MgIn₂F₄ (magnesium indium fluoride) (I4/mmm) by DFT-r2SCAN → field gradient Vzz (Mg) -0.39 ×10²¹ V/m², field gradient's asymmetry (Mg) 0.00, quadrupole coupling size (Mg) 1.86 MHz, highest NQR line (Mg) 0.557 MHz, field gradient Vzz (In) 2.08 ×10²¹ V/m², field gradient's asymmetry (In) 0.00
Hf-Cr-Ni compound Hf₃CrNi₁₂ (P4/mmm) by DFT-r2SCAN → resistivity times mean free path along worst axis 76.9 ×10⁻¹⁶ Ω m², spin polarisation of current -34 %